At the a mean-field microkinetic model on rev-vdW-DF2 (worse than guessing on published processes) level, plasma-free (thermal) ALD of Mo on Mo(110) (dosing order: H2Mo(EtCp)2, H2O2) (doses: 10 Pa for 2 s then 100 Pa for 10 s, with 5 s purges) (remark: this model missed its lab check; the precursor already loosens a ligand as it lands; the model has no sink for the precursor's carbon, so any that stays limits growth; saturation is unsure, as dense layers rebuild the surface; self-limited growth, with solid MoO2 favoured) shows a net Mo gain per ALD cycle at a substrate temperature of 400 °C of 1.4 atoms/nm².